[N12] Al₃BiPSb (space group P3m1): heat of formation = 0.02 eV/atom
[PET-OMAD-S (machine-learned potential)] Al₂C₂Ta₃Zr (space group P3m1): heat of formation = -0.62 eV/atom
[r2SCAN+D3(BJ)] BaCFO₃Rb (space group P6̄m2): heat of formation = -2.60 eV/atom
[PET-OMAD-S (machine-learned potential)] CuInZr (space group P6₃/mmc): heat of formation = -0.27 eV/atom
[r2SCAN+rVV10] BeZn4S4Te (space group R3m): heat of formation = -0.88 eV/atom
[PBEsol+D3] Ba2Sn3O8 (space group C2/m): heat of formation = -2.20 eV/atom
[HSE06 hybrid DFT] AlCuRhSc (space group F4̄3m): heat of formation = -0.80 eV/atom
[LDA+SOC] NbPtTa₂ (space group P4/mmm) (remark: doubtful: it includes the strain energy of another functional's geometry): heat of formation = -0.32 eV/atom